Calculated properties

Crystal, Space group, Method, Result
Nb14MoPt, No. 123, r²SCAN, electron occupation of the 4d subshell per niobium atom 4.2; occupied Nb 4d band centre relative to EF -1.77 eV; electron occupation of the 4d subshell per molybdenum atom 5.2; occupied Mo 4d band centre relative to EF -1.98 eV; electron occupation of the 5d subshell per platinum atom 8.7; occupied Pt 5d band centre relative to EF -4.18 eV
ZrFe, No. 63, r²SCAN, electron occupation of the 4d subshell per zirconium atom 3.2; occupied Zr 4d band centre relative to EF -1.96 eV; electron occupation of the 3d subshell per iron atom 6.7; occupied Fe 3d band centre relative to EF -2.68 eV